Simulation summary

Q: What does HSE06 give for Ni3AuSn2Sb [Cm] (+3% biaxial strain in the (001) plane, other dimensions held)?
A: The density of states within about 0.2 eV of the Fermi level is 0.352 states/eV per atom.